Computed values

Calculations on gaseous BiPh3⁻ (doublet, anion of: triphenylbismuth) with ωB97X-D3(BJ) (remark: the ion is at best metastable) yield a shortest Bi-C distance (center to ligand) of 2.268 Å, a longest Bi-C distance (center to ligand) of 2.352 Å, a smallest C-Bi-C angle of 87 degrees and a largest C-Bi-C angle of 123 degrees. With PBE0-D3(BJ), we obtain for gaseous BiMe2(NH2) a shortest Bi-C distance (centre to ligand) of 2.240 Å, a longest Bi-C distance (centre to ligand) of 2.255 Å, a Bi-N distance (centre to ligand) of 2.149 Å, an intrinsic atomic orbital charge on the central Bi of 0.88 e and a Bader charge on the central Bi of 1.13 e.